As$_3$Ga$_5$NP (space group Cm), at 6 gigapascals by HSE => longest distance from N to its first shell of neighbours 2.102 Å, change in volume -5.840 %
Hg$_3$N$_4$W (space group I$\bar{4}$2m), uniaxially strained by -2% along [001] by r²SCAN (remark: doubtful: a label or description may not fit the structure that was computed) => longest distance from N to its first shell of neighbours 1.881 Å